Formula  Space group  System  Method  E_vac − E_VBM [eV]
monoclinic ZnNaKO2  No. 15  (001) face, 6.7 Å thick film  DFT-HSE06  4.60